First-principles data

r²SCAN + SOC run on NiAs-type NiBi (space group P63/mmc) (remark: not checked against measurements) finished: Sharvin conductance per unit area through the (0001) plane = 0.711 ×10¹⁵ S/m², Sharvin conductance per unit area through the (10-10) plane = 0.772 ×10¹⁵ S/m², Sharvin conductance per unit area through the (11-20) plane = 0.790 ×10¹⁵ S/m², Sharvin conductance per unit area through the (10-11) plane = 0.748 ×10¹⁵ S/m², ⟨G/A⟩ in the ballistic limit, averaged over all plane normals = 0.746 ×10¹⁵ S/m²
LAK run on CsAgCl3 (space group I4/mmm, tetragonal), structure optimized with r2SCAN (remark: without dispersion, so weakly bound layers or chains may lie too far apart) finished: Sharvin conductance per unit area through the (001) plane = 0.0593 ×10¹⁵ S/m², Sharvin conductance per unit area through the (100) plane = 0.127 ×10¹⁵ S/m², Sharvin conductance per unit area through the (110) plane = 0.121 ×10¹⁵ S/m², Sharvin conductance per unit area through the (101) plane = 0.117 ×10¹⁵ S/m², Sharvin conductance per unit area through the (111) plane = 0.119 ×10¹⁵ S/m²
LAK run on YCuP2 (space group P4/nmm), r2SCAN structure finished: Sharvin conductance per unit area through the (001) plane = 0.0847 ×10¹⁵ S/m², Sharvin conductance per unit area through the (100) plane = 0.517 ×10¹⁵ S/m², Sharvin conductance per unit area through the (110) plane = 0.445 ×10¹⁵ S/m², Sharvin conductance per unit area through the (101) plane = 0.484 ×10¹⁵ S/m², Sharvin conductance per unit area through the (111) plane = 0.430 ×10¹⁵ S/m²
DFT (r2SCAN) run on Ca2Cu (space group Pnma, orthorhombic), structure optimized with r2SCAN, axes chosen so that c > a > b (remark: without dispersion, so weakly bound layers or chains may lie too far apart) finished: Sharvin conductance per unit area through the (111) plane = 0.388 ×10¹⁵ S/m²
DFT-PBEsol run on RhBe (space group Pm-3m, cubic) (remark: not checked against measurements) finished: Sharvin conductance per unit area through the (001) plane = 1.41 ×10¹⁵ S/m², Sharvin conductance per unit area through the (110) plane = 1.44 ×10¹⁵ S/m², Sharvin conductance per unit area through the (111) plane = 1.45 ×10¹⁵ S/m², ⟨G/A⟩ in the ballistic limit, averaged over all plane normals = 1.43 ×10¹⁵ S/m²
DFT-PBEsol run on SrPdGa3 (space group Cmcm), r2SCAN structure, axes c < a < b finished: Sharvin conductance per unit area through the (001) plane = 0.388 ×10¹⁵ S/m², Sharvin conductance per unit area through the (100) plane = 0.379 ×10¹⁵ S/m², Sharvin conductance per unit area through the (010) plane = 0.306 ×10¹⁵ S/m², Sharvin conductance per unit area through the (110) plane = 0.370 ×10¹⁵ S/m², Sharvin conductance per unit area through the (101) plane = 0.386 ×10¹⁵ S/m², Sharvin conductance per unit area through the (011) plane = 0.379 ×10¹⁵ S/m²
DFT-PBEsol run on Cu7Cd4As (space group Pnnm, orthorhombic), r2SCAN cell and atomic positions, with b > a > c finished: Sharvin conductance per unit area through the (111) plane = 0.452 ×10¹⁵ S/m²
LAK run on La2Ir3Ge5 (space group Ibam, orthorhombic), r2SCAN cell and atomic positions, with b > a > c finished: Sharvin conductance per unit area through the (001) plane = 0.231 ×10¹⁵ S/m², Sharvin conductance per unit area through the (100) plane = 0.197 ×10¹⁵ S/m², Sharvin conductance per unit area through the (010) plane = 0.213 ×10¹⁵ S/m², Sharvin conductance per unit area through the (110) plane = 0.217 ×10¹⁵ S/m², Sharvin conductance per unit area through the (101) plane = 0.224 ×10¹⁵ S/m², Sharvin conductance per unit area through the (011) plane = 0.235 ×10¹⁵ S/m²